crystal  space group  functional  remark  CBM effective mass [m0]
Cd4SSeTe2  #121  PBEsol+D3(BJ)+U  -  0.06
ordered AlSb0.6As0.4  #8  HSE06  doubtful  0.37
rubidium silver antimonide Rb2AgSb  #63  r2SCAN  -  0.51
B2NP  #115  rev-vdW-DF2  -  0.28
Al3Ga4PAs6  #160  PBEsol  -  0.06
ScPO4  #14  mTASK  -  1.57
MgAl2Se4  I-42m  r2SCAN  -  0.22
lanthanum yttrium vanadium oxide LaYV2O8  #119  r2SCAN  -  1.21
gallium aluminum sulfide GaAlS3  #9  PBEsol  -  0.29
AlYCO  #166  PBEsol  -  0.37
KRb2InF4  Pm  PBEsol  doubtful  0.68
VNO  #14  PBEsol  -  1.18
GeSe2O8  #12  rVV10  -  0.50
sodium lithium arsenide NaLi2As  #160  HSE06  -  0.17
SbInF6  #148  r2SCAN  doubtful  0.62
Ca8N2Sb2TeSe  #38  PBEsol  -  0.30
GaAsO4  #141  HSE06  -  0.25
Sn2Ge2RuP4  #1  LDA  -  0.18
GaSeS  #53  PBEsol  doubtful: it relaxed to a cell whose proportions differ from the given one's by over 8%  0.45
HgGeCl6  #148  PBEsol  -  0.38
ScAcSO6  #149  r²SCAN+D3(BJ)  -  0.56
ordered Sn0.5Ge0.5S  #6  TASK  -  0.31
Cd6S2Te3Se  P1  r2SCAN  -  0.10
Sr2MgPbS4  P2/m  rev-vdW-DF2  -  0.36